* YIrGa (P-62m), no spin: DFT-r2SCAN average volume per atom 19.0 A^3/atom
* Ti3Cr3BP2 (P-62m): DFT-r2SCAN magnetization M 0.35 μB per atom
* IrLi4O6Zn (C2, no. 5): DFT-r2SCAN crystal density 5.84 g/cm3, decomposition energy ΔE$_{d}$ (compound minus competing phases) 19 meV atom⁻¹, atomisation energy per atom 4.32 eV atom⁻¹
* Ca$_{2}$CoAlO$_{5}$ (P1): r2SCAN+U site magnetic moment (max.) 2.86 μ_B, μ$_{0M}$ 0.00 T, E(lowest non-FM order) − E(FM) -3 meV per magnetic atom
* CsMnVF$_{6}$ (Imma): r2SCAN+U average volume per atom 16.6 A^3/atom
* Sb5As3O12 (P1): DFT-PBE crystal density 4.21 g/cm3, decomposition energy ΔE$_{d}$ (compound minus competing phases) 6 meV atom⁻¹, atomisation energy per atom 4.25 eV atom⁻¹
* Cs$_{2}$CaZr$_{2}$F$_{12}$ (R-3m): DFT-r2SCAN crystal density 3.55 g/cm3, atomisation energy per atom 5.37 eV atom⁻¹
* As$_{2}$SeS$_{2}$ (Cm): r2SCAN+rVV10 magnetization M 0.00 μB per atom
* Ca$_{2}$Y$_{2}$Te$_{5}$ (R-3m): r2SCAN+rVV10 ΔE$_{f}$ -1.75 eV atom⁻¹
* BaSO$_{3}$ (P2$_{1}$/m): PBE0 average volume per atom 16.5 A^3/atom
* MgAu6Sb (Fm-3m): r2SCAN+rVV10 average volume per atom 18.1 A^3/atom
* NbMnAs (Pnma): DFT-PBE crystal density 8.38 g/cm3, decomposition energy ΔE$_{d}$ (compound minus competing phases) 14 meV atom⁻¹, atomisation energy per atom 5.07 eV atom⁻¹, DOS(E$_{F}$) 0.70 per eV per atom